DFT results

When SrY2Ge4O12 in P4/nbm is calculated with hybrid DFT (HSE06), the theoretical band gap is 5.2 eV. When BaCaTe2 in Fd-3m is calculated with r2SCAN+rVV10, the bulk elastic modulus is 37 GPa.